Simulation summary

r2SCAN+rVV10 on rescaled rev-vdW-DF2 geometries gives Ta in place of one Ru atom in the top plane of the Ru(10-11) surface (remark: the same calculation in rev-vdW-DF2 missed its lab check on pure metals) an energy to replace one ruthenium atom with tantalum using the elemental solids as reservoirs of -0.99 eV and a solute segregation energy (zero at the corresponding site 4.4 Å deep, negative where this site is more stable) of -0.20 eV. rev-vdW-DF2 on r2SCAN+rVV10 geometries gives the reaction Si-O + HCl → Si-Cl + H-O of one molecule with one Si-O bond in amorphous SiO2 of low density (at one 1.62 Å bond picked for a low transition state, with the attacked Si bonded to 4 O, and the leaving O to 2 Si at an angle of 123° to the bond) (remark: the same calculation in r2SCAN+rVV10 missed its lab check on reaction energies; the glass is a bond-switching model; the attacked bond doesn't fully break) a reaction energy relative to the gas-phase molecule and the pristine glass (negative = exothermic) of 0.42 eV. dielectric-dependent range-separated hybrid r2SCAN predicts that an adatom of Ni on free-standing monolayer WSe2 (2H) under 4% biaxial tension (remark: the same atoms are lower as another defect; such values missed their lab check) has a charge-state transition level (0/+1) referenced to the VBM of 0.42 eV, a charge-state transition level (0/+1) under the CBM of 1.54 eV and a CTL (+1/0) w.r.t. vacuum of -5.43 eV. optB88-vdW//rev-vdW-DF2 predicts that the reaction (CH3)2NNH2* → N(CH3)2* + NH2* on Mo(110) precovered with 3.6 PF3 per nm² (1.12 nm² cell) (remark: the same calculation in rev-vdW-DF2 missed its lab check on clean surfaces' barriers) has an E_a from the adsorbed reactant of 0.39 eV and a transition-state destabilization relative to the clean surface, both energies referenced to the gas (positive = less stable) of -0.42 eV. ωB97M-V//ωB97X-D3(BJ) gives the reaction of Rh(CH2CHCH2)(CO)2 with HBr to form RhBr(CO)2 and CH3CHCH2 in the gas phase (remark: this method missed its lab check on transition metals' reaction enthalpies) a ΔH_rxn at 298 K of 10.9 kJ/mol, a ΔG_r at 1 bar and 100 °C of -5.6 kJ/mol, a ΔG_r at 1 bar and 200 °C of -9.8 kJ/mol, a ΔG_r at 1 bar and 300 °C of -13.8 kJ/mol and a ΔG_r at 1 bar and 400 °C of -17.7 kJ/mol. PBEsol on r2SCAN+rVV10 geometries predicts that Y impurity replacing Hf at the 180° DW on (010) in the polar o-phase (Pca2_1) of Hf0.5Zr0.5O2 (with the tetragonal pattern kept and the polar layers in register, cations ordered in planes that alternate along c, at -1% biaxial strain across the polar axis, charge -1, defect at (0, 0, 0) of the non-polar parent's cell, one defect per 53 Å² of wall, wall moving with oxygen staying in its cation tetrahedron) (remark: not checked against measurements; the wall slides freely from some places; uncorrected for its images' field, which can attract the wall) has an overall barrier to wall passage through the defect, lower-barrier direction of 0.336 eV and a maximum cumulative energy rise as the domain wall passes the defect, harder direction of 0.493 eV. ωB97X-D3(BJ) predicts that gaseous SiCl(CH3)2(OH) has a net dipole moment of 1.71 D. LAK on r2SCAN geometries gives an O atom (bonded to 2 In and 1 Zn; 3.48 Å from the defect) at an O vacancy (charge 0; the missing O was bonded to 3 In and 1 Zn; nearest metals In at 1.6 Å, In at 2.1 Å, In at 2.4 Å, Zn at 2.7 Å and In at 3.7 Å) in amorphous oxide of In and Zn in the atomic ratio 2:1 (remark: such values missed their lab check; a learned potential made the glass; it may ionize in a larger cell) an oxygen-17 quadrupolar coupling C_Q of 4.11 MHz. PBEsol on HSE06 geometries predicts that a F-for-O substitution complexed with a Sc-for-Hf substitution in monoclinic HfO2 (space group No. 14) (charge -1, spin 1/2, on the O site with 3 Hf at a mean 2.08 Å, about C1 symmetry, nucleus: Hf with 7 O at 2.04 to 2.24 Å, 3.54 Å from the atom with the most spin) has a spin-up minus spin-down electron count in the atom's Voronoi cell of 0.015 electrons. r2SCAN meta-GGA predicts that a free-standing 3.02 nm thick (0001) film of MoP (space group P-6m2) (19 atomic layers, both faces Mo-terminated, with 5.5 N atoms/nm² adsorbed in an ordered layer on the top face, 300 K, current along [11-20], by projection on atomic spheres) has a proportion of the total ballistic conductance G_bal in the nitrogen adlayer of 0.5 %, a ballistic conductance projected onto layer 1 from the top (Mo), normalised to the total of 9.8 %, a ballistic conductance projected onto layer 2 from the top (P), normalised to the total of 0.5 %, a ballistic conductance projected onto layer 3 from the top (Mo), normalised to the total of 9.2 %, a ballistic conductance projected onto layer 4 from the top (P), normalised to the total of 0.4 % and a ballistic conductance projected onto layer 5 from the top (Mo), normalised to the total of 9.2 %. LAK with a full core hole on r2SCAN geometries predicts that an O atom (neighbours Ga at 1.82 Å (which has 4 O), Ga at 1.90 Å (5 O), Ga at 1.92 Å (5 O)) in amorphous In-Ga oxide (In:Ga = 1:5) (defect-free, quenched sample 8, 1 eV broadening, energy scale calibrated to ZnO's measured peak) (remark: not checked against measurements; a learned potential made the glass) has an O K-edge XAS peak cross-section (1st of 2 peaks) of 0.86 Mb and an O K-edge XAS peak cross-section (peak 2 of 2) of 1.24 Mb. r2SCAN on HSE06 geometries predicts that a N-for-O substitution complexed with an Y-for-Zr substitution in monoclinic ZrO2 (charge +3, spin 1/2, on the O site with 3 Zr at a mean 2.09 Å, about C1 symmetry, nucleus: N with 2 O at 1.34 to 1.36 Å and 2 Zr at 2.42 to 2.62 Å, part of the defect and with the most spin) has a ¹⁴N nuclear quadrupole coupling constant of 4.96 MHz and a spin-up minus spin-down electron count in the atom's Voronoi cell of 0.628 electrons.